First-principles data

Calculations on the etch step *WO2Cl + *Cl → WO2Cl2(g) (the W is an adatom, and takes Cl from the terrace) on W(110) with 3.5×10¹⁴ Cl/cm² on its terrace (cell area 1.13 nm²) with transition-state theory on rev-vdW-DF2//r2SCAN+rVV10 (remark: not checked against measurements; the products lie above the transition state) yield a log10 of the first-order rate constant k (s⁻¹) for crossing the barrier at 25 °C of 5.3, a log10 of the first-order rate constant k (s⁻¹) for crossing the barrier at 250 °C of 8.4 and a log10 of the first-order rate constant k (s⁻¹) for crossing the barrier at 600 °C of 10.1.
With transition-state theory on rev-vdW-DF2//r2SCAN+rVV10, we obtain for the reaction SiH3Cl(g) → SiH2Cl* + H* (dissociative adsorption) at the two atoms of one dimer (bare Si and bare Si) on H-terminated Si(001)-(2×1) except at the reaction site (surface supercell of 2.36 nm²) (remark: r2SCAN+rVV10 missed its lab check on barriers) a log10[k(800 °C)/s⁻¹], starting from the adsorbed state of 11.6 and a log10[k(1000 °C)/s⁻¹], starting from the adsorbed state of 11.7.
Calculations on the reaction H* + H* → H2(g) (recombinative desorption) at the two atoms of one dimer (Si-H and Si-H) on H-terminated Si(001)-(2×1) with one subsurface As atom directly below the reaction site (surface supercell of 2.36 nm²) with transition-state theory on r2SCAN+rVV10 (remark: this method missed its lab check on barriers) yield a base-10 logarithm of the barrier-crossing rate constant in s⁻¹ at 400 °C of -2.4, a base-10 logarithm of the barrier-crossing rate constant in s⁻¹ at 600 °C of 1.3, a base-10 logarithm of the barrier-crossing rate constant in s⁻¹ at 800 °C of 3.7 and a base-10 logarithm of the barrier-crossing rate constant in s⁻¹ at 1000 °C of 5.4.
With transition-state theory on ωB97M-V//r2SCAN+rVV10, we obtain for the reaction N-H* + GaMe3 → N-GaMe2* + CH4 (first ligand exchange) on (0001) surface of β-Si3N4 covered by 6.0 NH2 and 6.0 NH per nm² (surface supercell of 1.50 nm²) (remark: r2SCAN+rVV10 missed its lab check on barriers) a log10[k(300 °C)/s⁻¹], starting from the adsorbed state of -0.1 and a log10[k(400 °C)/s⁻¹], starting from the adsorbed state of 1.8.
With transition-state theory on HSE06-D3(BJ)//r2SCAN+rVV10, we obtain for the etch step (*O)3SiCl + HF(g) + NH3(g) → (*O)3SiF + HCl(g) + NH3(g) (HF replacing Cl, with NH3 as the proton's relay) on α-cristobalite SiO2(101) with a surface Cl concentration of 4.9 × 10¹⁴ atoms/cm² (in-plane cell area of 1.63 nm²) (remark: r2SCAN+rVV10 missed its lab check on barriers; the products lie above the transition state) a log base 10 of the per-second reaction rate constant of the adsorbed species at 25 °C of 4.9, a log base 10 of the per-second reaction rate constant of the adsorbed species at 250 °C of 7.4 and a log base 10 of the per-second reaction rate constant of the adsorbed species at 600 °C of 8.6.
Calculations on the reaction Al (adatom) + Ge (top layer) → Al (top layer) + Ge (adatom) (an adatom's exchange into the top layer) on clean Ge(001)-2×1 (2.56 nm² cell) with transition-state theory on HSE06-D3(BJ)//r2SCAN+rVV10 (remark: not checked against measurements) yield a base-10 logarithm of the barrier-crossing rate constant in s⁻¹ at 300 °C of 7.4, a base-10 logarithm of the barrier-crossing rate constant in s⁻¹ at 400 °C of 8.2 and a base-10 logarithm of the barrier-crossing rate constant in s⁻¹ at 500 °C of 8.8.
Calculations on the reaction O-Ga(NMe2)2* + H2O → O-Ga(NMe2)(OH)* + HNMe2 (co-reactant's ligand exchange; following O-H* + Ga(NMe2)3 → O-Ga(NMe2)2* + HNMe2; the grafted Ga is bonded to one O and one OH of the surface) on amorphous InGaZnO4 with 6.9 OH per nm² (1.16 nm² cell) with transition-state theory on HSE06-D3(BJ)//r2SCAN+rVV10 (remark: r2SCAN+rVV10 missed its lab check on barriers; a higher saddle may lie on the way; a lower path may exist; one patch of a glass that a learned potential made) yield a log10[k(300 °C)/s⁻¹], starting from the adsorbed state of 6.9 and a log10[k(400 °C)/s⁻¹], starting from the adsorbed state of 7.7.
With transition-state theory on r2SCAN+rVV10, we obtain for the reaction SiCl4(g) → SiCl3* + Cl* (dissociative adsorption) at neighbouring atoms of two dimers in one row (bare Ge and bare Ge) on H-terminated Si(001)-(2×1) except at the reaction site (surface supercell of 2.36 nm²) (remark: this method missed its lab check on barriers; a barrierless path may exist) a log10[k(800 °C)/s⁻¹], starting from the adsorbed state of 10.4 and a log10[k(1000 °C)/s⁻¹], starting from the adsorbed state of 10.7.